Co(CO)* → Co* + CO* on the Si-terminated (111) surface of CoSi2 | rev-vdW-DF2 (remark: this method puts whole depositions too far uphill) | ΔrE for separately adsorbed species: 0.49 eV
ScAl7N8 [Cm], Ce on Al's site, an ordered alloy, on the 2a site with 4 N neighbours at a mean 1.91 Å | r2SCAN with HSE06 band edges (remark: a further charge may be stable; not checked against measurements) | upper limit of the stable charge-state range: 1 e | lower end of the stable charge-state range: -1 e
interstitial H near the amorphous SiO2/β-Ga2O3(-201) interface, depth of 5.9 Å in amorphous SiO2 from interface 2, 1 O neighbor(s) in charge state +1, 1 Si neighbor(s) in charge state -1 | TASK (remark: one site in one model; includes a wider rearrangement of the stack; not converged with the cell's size; its depth differs with its charge; the same calculation in HSE06 missed its lab check) | charge transition level (CTL) +1/-1 with the β-Ga2O3 VBM set to zero: 2.63 eV
COOH adsorbed on the Rh(111) surface with 1.9 preadsorbed acetylacetonate ligands per nm², 1.57 nm² cell, acac: acetylacetonate | r2SCAN+rVV10//rev-vdW-DF2 (remark: the same calculation in rev-vdW-DF2 missed its lab check on clean surfaces; the slab's lower magnetic state isn't used; the clean surface's cell may differ in width) | change in adsorption energy relative to the clean surface (positive = weaker binding): -0.35 eV
amorphous Al3O3N, reaction Al-N + H2 → Al-H + H-N of one molecule with one Al-N bond, at one 1.92 Å bond picked for a low transition state, with the attacked Al bonded to 1 O and 3 N, and the leaving N to 4 Al at angles of 101°, 106° and 133° to the bond | r2SCAN on r2SCAN+rVV10 geometries (remark: not checked against measurements; a learned potential made the glass; the search is unsure in glasses with a metal) | energy of the pre-reaction complex relative to the gas-phase molecule and the bare glass: 0.79 eV
amorphous Ga-Zn mixed oxide with a molar Ga-to-Zn ratio of 1:2, O atom (neighbours Zn at 1.95 Å (which has 4 O), Zn at 1.98 Å (3 O), Ga at 2.00 Å (4 O), Zn at 2.10 Å (4 O); 2.28 Å from the defect) at an O vacancy (charge 0; the missing O was bonded to 2 Ga and 2 Zn; nearest metals Ga at 1.5 Å, Zn at 1.5 Å, Ga at 1.9 Å, Zn at 2.9 Å and Ga at 3.5 Å) | HSE06 on r2SCAN geometries (remark: such values missed their lab check; a learned potential made the glass) | ¹⁷O quadrupole coupling constant (C_Q): -4.04 MHz | quadrupolar asymmetry: 0.21
regular Si-Si bond with added NH near the interface of SiO2 on Si(001), z = 0.2 Å into amorphous SiO2, with z = 0 at interface 2 | HISS (remark: one site in one model; a lower structure may be missing; not checked against measurements) | E_pass with N2 and H2 molecules, EF at midgap of Si, negative means exothermic: -1.23 eV | defect passivation reaction energy from NH3 evolving H2, exothermic negative, EF at midgap of Si: 0.00 eV
3C-silicon carbide [F-43m], interstitial H atom (H_i), net magnetization 1 μB (q = 0), 0 μB (q = -1), metastable geometry for q = 0 | HSE06 (remark: one charge is never the lowest (negative U); such values missed their lab check) | photoluminescence linewidth at 0 K for recombination of a conduction-band electron with the defect in charge state 0: 0.43 eV
indium(III) phosphide, defect pair of a substitutional Si impurity at the In site and an In vacancy (Si_In–V_In), charge -2, atom: Si with 4 P at 2.23 to 2.31 Å, part of the defect | PBEsol ΔSCF on r2SCAN geometries (remark: such values missed their lab check; one k-point can split like atoms by about 0.3 eV; the frozen core may make Si's shifts 10 to 20% too large) | Si 2p binding energy minus that of silicon substituting for indium in charge state +1: -0.87 eV
silicon, defect pair of a substitutional Sn impurity and an interstitial Cu atom (Sn_Si–Cu_i), charge 0, spin 1/2, about C2v symmetry, nucleus: Si with 4 Si at 2.35 to 2.36 Å, 4.8 Å from the atom with the most spin, mean of 2 alike | PBEsol on HSE06 geometries (remark: probably depends on the cell's size; the isotropic part lacks core polarization) | ²⁹Si a_iso: -68.4 MHz | anisotropic HF interaction constant b for ²⁹Si (defined by A∥ = a + 2b): -2.23 MHz
densified amorphous SiO2, reaction Si-O + H2 → Si-H + H-O of one molecule with one Si-O bond, at one 1.65 Å bond picked for a low transition state, with the attacked Si bonded to 4 O, and the leaving O to 2 Si at an angle of 123° to the bond | rev-vdW-DF2 on r2SCAN+rVV10 geometries (remark: not checked against measurements; the glass is a bond-switching model) | energy of the pre-reaction complex relative to the gas-phase molecule and the bare glass: 0.09 eV
amorphous In-Zn mixed oxide with a molar In-to-Zn ratio of 1:2, Zn atom (bonded to 4 O; 3.87 Å from the defect) at an O vacancy with two H 4.3 Å away (charge 0; as two H on metals; the missing O was bonded to 4 In; the metals nearest to the vacant site are In at 2.2 Å, In at 2.7 Å, In at 2.7 Å, In at 2.9 Å and Zn at 3.0 Å) | HSE06 on r2SCAN geometries (remark: such values missed their lab check; a learned potential made the glass; includes a lasting rearrangement of the glass) | ⁶⁷Zn C_Q: 22.4 MHz